Computed values

Formula, Symmetry, System, Functional, ΔE_f [eV]
tetragonal Mg7Sc, "I4/mmm, #139", "neutral missing scandium atom, 72-atom supercell, Mg-rich conditions", r²SCAN, 1.27